DFT results

- ScAgAs₂ (100) (P4/nmm, no. 129), 9.6 Å thick layer: hybrid DFT (HSE06) density of states N(E) averaged over approximately EF ± 0.2 eV 0.196 states/eV per atom
- Sr₄Mg₃Zn₂, (110) surface slab, approximately 8 Å thick, indexed in the ordered unit cell, with Cd on the outermost Zn sites: DFT (r2SCAN) density of states N(E) averaged over approximately EF ± 0.2 eV 0.919 states/eV per atom